When a nearest-neighbor F$_{\mathrm{i}}$–C$_{\mathrm{Ge}}$ pair in diamond-cubic germanium (No. 227) (at the measured lattice, charge -1, C2v symmetry, local vibrational mode: the highest of 3) is calculated with PBEsol (remark: the cell may be too small), the ω$_{harm}$ (64-site cell, 1 k-point) is 547 cm-1.
We ran r2SCAN on an ordered alloy with Cd on 1 of 8 Al sites in AlN (P63mc) (wurtzite structure, neutral Al7CdN8 cell of symmetry P3m1) (remark: good to about 1 Å³) and found that its volume difference from the pure host crystal per cadmium atom is 10.0 Å³.
When one Kr atom in amorphous MgAl2O4 (at one cell's bottleneck, centred 0.8 Å from the nearest atom of the undisturbed glass, closest contact Kr to Al 2.43 Å, at the transition state) is calculated with r²SCAN+rVV10 (remark: a learned potential made the glass; bonds of the glass change; a lower path may be missing), the ω$_{harm}$ of the guest (highest mode, fixed host) is 220 cm-1 and the 2nd highest harmonic normal-mode frequency of the gas species with the glass network fixed is 180 cm-1.
We ran r²SCAN+rVV10//rev-vdW-DF2 on the reaction H2* → 2 H* on Al/Cu-terminated θ-CuAl2(101) (remark: the same calculation in rev-vdW-DF2 missed its lab check; only an estimate, as no saddle converged) and found that its barrier height from the adsorbed reactant to the transition state is 0.42 eV and its E$_{TS}$ relative to the gas-phase reactant is 0.39 eV.
When gaseous Ru(NH2)(hfac)(CO)2⁻ (doublet, anion of: amidodicarbonyl(hexafluoroacetylacetonato)ruthenium) is calculated with ωB97X-D3(BJ), the θ$_{min}$(C–Ru–N) is 93 degrees, the largest angle subtended at Ru by C and N is 166 degrees, the θ$_{min}$(C–Ru–O) is 92 degrees, the largest angle subtended at Ru by C and O is 176 degrees, the θ$_{min}$(N–Ru–O) is 84 degrees and the largest angle subtended at Ru by N and O is 95 degrees.
We ran r2SCAN on a nearest-neighbor B$_{\mathrm{C}}$–Al$_{\mathrm{Si}}$ pair in 4H-carborundum (in its lowest form at each charge) (remark: not checked against measurements) and found that its charge-state transition level (0/-1) referenced to the VBM is 0.64 eV, its pressure dependence of the (0/-1) level above E$_V$, d(E$_T$ − E$_V$)/dP is 1 meV/GPa and its rate of change with pressure of E$_C$ − E$_T$ for the (0/-1) level is 1 meV/GPa.
When an O atom (bonded to 2 In, 1 Ga and 1 Zn; 3.52 Å from the defect) at interstitial H (charge -1; as a hydroxyl; nearest metals Ga at 2.4 Å, Ga at 2.5 Å, In at 2.6 Å, Ga at 2.8 Å and In at 3.2 Å) in amorphous In-Ga-Zn-O (In:Ga:Zn = 2:3:1) is calculated with HSE06 on r²SCAN geometries (remark: such values missed their lab check; a learned potential made the glass; the structure isn't a minimum in HSE06; metals trap two of the electrons, and in HSE06 such forms are almost never as stable as charge +1), the ¹⁷O quadrupolar coupling constant C_Q is 2.12 MHz.
When a nearest-neighbor Y$_{\mathrm{Hf}}$–Mg$_{\mathrm{Hf}}$ pair in baddeleyite-type hafnium(IV) oxide (in its lowest form at each charge) is calculated with DD-r²SCAN (remark: the pair may not be bound; not checked against measurements), the lowest of the three principal elastic dipole components, charge -3, Fermi level pinned to the VBM (positive = lattice dilation) is 7.8 eV, the intermediate principal double-force moment of the defect (elastic dipole, positive = expansive), charge -3, Fermi level at the top of the valence band is 9.5 eV and the largest principal value of the elastic dipole tensor in charge state -3 with the Fermi level at the VBM (positive for lattice expansion) is 23.7 eV.
We ran transition-state theory with Eckart tunneling on CCSD(T)//ωB97X-D3(BJ) on the protolytic elimination of HF from Ti(OH)$_2$F$_2$ + H$_2$O to form Ti(OH)$_3$F in the gas phase (remark: the same calculation in ωB97M-V missed its lab check on rates; its basis overbinds saddles with such heavy atoms, so the barrier is probably too low) and found that its log10(k$_∞$/cm³ molecule⁻¹ s⁻¹) at 100 °C is -19.0, its log10(k$_∞$/cm³ molecule⁻¹ s⁻¹) at 200 °C is -18.0, its log10(k$_∞$/cm³ molecule⁻¹ s⁻¹) at 300 °C is -17.4 and its log10(k$_∞$/cm³ molecule⁻¹ s⁻¹) at 400 °C is -16.9.
We ran r2SCAN on an O atom (bonded to 4 Zn; 3.85 Å from the defect) at interstitial H (charge -1; as a hydroxyl; nearest metals Zn at 2.3 Å, Zn at 2.5 Å, Zn at 2.5 Å, Zn at 2.5 Å and In at 2.8 Å) in amorphous In-Zn oxide (In:Zn = 1:5) (remark: such values missed their lab check; a learned potential made the glass; it may ionize in a larger cell; metals trap two of the electrons, and in HSE06 such forms are almost never as stable as charge +1; includes a lasting rearrangement of the glass) and found that its ¹⁷O quadrupolar coupling constant C_Q is -2.90 MHz and its electric-field-gradient (EFG) asymmetry η is 0.59.
We ran r2SCAN on Re on Zr's site in amorphous ZrB2 (mean over sites) (remark: not checked against measurements; a learned potential made the glass; sites were chosen for an easy hop of the host's atom) and found that its binding energy of the solute–V_Zr pair at neighbouring sites (positive = bound) is 0.11 eV.
When a nearest-neighbor Fe$_{\mathrm{i}}$–C$_{\mathrm{Si}}$ pair in c-elemental silicon (net spin 3 μB at charge +1 and 2 μB at charge 0, in a metastable form at charge +1) is calculated with r2SCAN (remark: the pair isn't bound at some charges; such energies were too low in their lab check), the vertical emission energy for recombination of a conduction band electron with the defect in charge state +1 is 0.50 eV, the vertical photoionization energy for electron emission from charge state 0 is 0.69 eV, the vertical transition energy for radiative hole capture, initial charge state 0 is 0.08 eV and the vertical photoionisation energy for hole release from charge state +1 is 0.27 eV.
When an O dangling bond (backed by one Al and one H) with added H near the interface of amorphous Al2O3 on monolayer WSe2 (1.9 Å into the amorphous Al2O3 from interface 2) is calculated with HSE06+D3(BJ) (remark: one site in one model; includes a wider rearrangement of the stack; a lower structure may be missing; not checked against measurements), the energy to remove the bound H as a free atom, with E$_F$ at the VBM of monolayer WSe$_2$ is 3.92 eV, the E$_{bind}$ (free H atom reference, >0 = bound), E$_F$ at midgap of single-layer WSe$_2$ is 3.04 eV and the binding energy (positive if bound) relative to a free H atom, Fermi level at the CBM of monolayer WSe$_2$ is 2.17 eV.
We ran rev-vdW-DF2 on r²SCAN+rVV10 geometries on lone Ga adatom on a suspended 1H-MoS$_2$ sheet, one layer thick, where the three S columns around one ring are vacant (remark: not checked against measurements; leaving the opening costs more) and found that its penetration barrier through the sheet from the landing site is 1.11 eV and its through-plane migration barrier across the sheet from the deepest site is 0.98 eV.
We ran RPBE//rev-vdW-DF2 on CH$_3$C(CH$_2$)NH$_2$ on η2-CuAl(001), Al/Cu termination, axes chosen so that b < c < a (remark: the same calculation in rev-vdW-DF2 missed its lab check on binding energies) and found that its adsorption Gibbs free energy ΔG$_{ads}$(T, p) at T = 200 °C and p = 10 Pa, harmonic approximation is 0.43 eV, its adsorption Gibbs free energy ΔG$_{ads}$(T, p) at T = 300 °C and p = 10 Pa, harmonic approximation is 0.73 eV and its adsorption Gibbs free energy ΔG$_{ads}$(T, p) at T = 400 °C and p = 10 Pa, harmonic approximation is 1.02 eV.
We ran optB88-vdW on rev-vdW-DF2 geometries on an ordered monolayer of the thiol C6H5F9S (R-SH → RS* + H*, R = 1H,1H,2H,2H-perfluorohexyl, H* on a surface anion) on bare GaN(10-10) (3.04 molecules per nm², 1 per cell) (remark: this kind of calculation missed its lab check; such changes were mostly too negative) and found that its WF shift vs. uncoated substrate (flat-band vacuum-level step) is 0.88 eV.
When a Ga atom (bonded to 4 O; 3.11 Å from the defect) at interstitial H (charge -1; as a hydroxyl; nearest metals Ga at 2.4 Å, Zn at 2.5 Å, Zn at 3.1 Å, Ga at 3.1 Å and Zn at 3.2 Å) in amorphous gallium-zinc oxide (2:1 Ga:Zn) is calculated with HSE06 on r²SCAN geometries (remark: such values missed their lab check; a learned potential made the glass; it may ionize in a larger cell; metals trap two of the electrons; the sign means little, as η is near 1), the NQCC C_Q for Ga-71 is -21.2 MHz.
When the gas-phase protolysis MgCp2 + HCl → MgCpCl + CpH is calculated with transition-state theory with Eckart tunneling on ωB97M-V//ωB97X-D3(BJ) (remark: this method missed its lab check on rates; a lower saddle may exist), the log10(k$_∞$/cm³ molecule⁻¹ s⁻¹) at 100 °C is -15.6, the log10(k$_∞$/cm³ molecule⁻¹ s⁻¹) at 200 °C is -14.9, the log10(k$_∞$/cm³ molecule⁻¹ s⁻¹) at 300 °C is -14.4 and the log10(k$_∞$/cm³ molecule⁻¹ s⁻¹) at 400 °C is -14.0.
When an O atom (bonded to 3 In and 1 Ga; 3.10 Å from the defect) at an O vacancy (charge +2; the missing O was bonded to 2 Ga; nearest metals Ga at 2.2 Å, Ga at 2.7 Å, Ga at 2.9 Å, In at 3.4 Å and In at 3.5 Å) in amorphous In-Ga oxide (In:Ga = 1:2) is calculated with LAK on r²SCAN geometries (remark: such values missed their lab check; a learned potential made the glass), the ¹⁷O quadrupolar coupling constant C_Q is -1.79 MHz.
We ran LDA on wurtzite ZnO doped with 8.33% Cd on the cation sites ((0001) film at +1% biaxial strain, one quasi-random Zn44Cd4O48 cell) (remark: not checked against measurements) and found that its k$_t$^2 is 10.2 %.
When an In atom (bonded to 6 O at 2.11 to 2.27 Å) in amorphous indium-gallium oxide (3:1 In:Ga) (defect-free, quenched sample 5) is calculated with r²SCAN with semicore states (remark: such values missed their lab check, which had only other elements; a learned potential made the glass), the quadrupole coupling constant C_Q of ¹¹⁵In is 172 MHz.
When the As-substituted Si dangling bond with N_2O back-bonds near the Si$_4$O$_5$N$_2$/Si(001) interface (4.1 Å into the amorphous Si4O5N2 from interface 1) is calculated with r2SCAN (remark: one site in one model; one charge is only metastable; the same calculation in HSE06 missed its lab check), the 0/-1 trap level above the silicon valence band edge is 0.81 eV.
When N$_{\mathrm{i}}$ in gallium aluminum phosphide Ga$_3$AlP$_4$ (No. 215) (an ordered alloy) is calculated with DD-RSH-CAM (remark: a lower state may be missing; this method missed its lab check on levels), the zero-phonon energy for hole capture at a centre of charge -1 is 1.37 eV, the relaxation energy E$_{rel}$ (hole capture, initial charge -1) is 0.51 eV, the average phonon energy for hole capture in charge state -1 is 52 meV, the lower limit on the Huang–Rhys factor for hole capture by a center of charge -1 is 9.8, the classical activation barrier to radiationless hole capture at a centre of charge -1 is 0.35 eV and the peak emission energy E$_{em}$ for hole capture at charge -1 (if radiative) is 0.85 eV.
We ran HSE06 on Ni$_{\mathrm{B}}$ in BN (boron nitride) (No. 216) (charge 0, spin 3/2, about Td symmetry, nucleus: B with 4 N at 1.56 Å, 3.61 Å from the atom with the most spin, mean of 6 alike) (remark: in a test radical the isotropic part was over 25% off the all-electron value) and found that its smallest-magnitude principal value of the ¹¹B hyperfine tensor is -0.57 MHz, its intermediate-magnitude principal value of the ¹¹B hyperfine tensor is -0.67 MHz, its largest-magnitude principal value of A(¹¹B) is 0.82 MHz and its core contribution to A$_{iso}$(¹¹B) is 0.01 MHz.